Compound; Method; Result
CH2CNC adsorbed on Ni(111); rev-vdW-DF2; "shortest bond from adsorbate C to surface Ni 1.85 Å; shortest bond from adsorbate N to surface Ni 2.11 Å; longest C-N bond length within the adsorbate 1.41 Å; C-C bond length within the adsorbate 1.43 Å; longest C-H bond length within the adsorbate 1.10 Å"
cyclo[C(CH2CH3)CH2CH2CH2CH] on Ni-terminated δ-Ni2Si(100) (axes b < a < c); rev-vdW-DF2; "shortest bond from adsorbate C to surface Ni 2.08 Å; longest C-C bond length within the adsorbate 1.54 Å"